compound	space group	system	functional	remark	result
boron nitride	F-43m	carbon–vacancy defect pair (CN–VB), net charge -1, electron spin 1/2, roughly Cs local symmetry	r²SCAN on HSE06 geometries	-	combined contribution of all boron atoms to the net spin magnetisation -0.02 electrons; combined contribution of all carbon atoms to the net spin magnetisation 0.00 electrons; combined contribution of all nitrogen atoms to the net spin magnetisation 1.02 electrons
4H-silicon carbide	-	boron–germanium defect pair (BC–GeSi), 4H, q=+1, S=1, Si (h) / C (k) pair, ≈C1 symmetry	HSE06	the ground state is unsure	combined contribution of all boron atoms to the net spin magnetisation 0.56 electrons; combined contribution of all carbon atoms to the net spin magnetisation 1.11 electrons; combined contribution of all germanium atoms to the net spin magnetisation 0.09 electrons; combined contribution of all silicon atoms to the net spin magnetisation 0.25 electrons